Simulation summary

| crystal | space group | method | energy of mixing from PtS and PdS in the P42/mmc structure [meV/atom] |
|---|---|---|---|
| PdPtS2 (palladium platinum sulfide) | I4122 | r2SCAN+rVV10 | -1.547 |